Computed values

At the LAK on r2SCAN geometries level, a Zn atom (bonded to 5 O; 2.72 Å from the defect) at interstitial H (charge -1; as a hydroxyl; nearest metals Zn at 2.5 Å, In at 2.5 Å, In at 2.7 Å, Zn at 2.7 Å and Zn at 2.8 Å) in amorphous InGaZnO4 (cooled at 270 K/ps) (remark: such values missed their lab check; a learned potential made the glass; the structure isn't a minimum in HSE06; it may ionize in a larger cell; metals trap two of the electrons, and in HSE06 such forms are almost never as stable as charge +1; includes a lasting rearrangement of the glass) shows a QCC C_Q for Zn-67 of -11.0 MHz.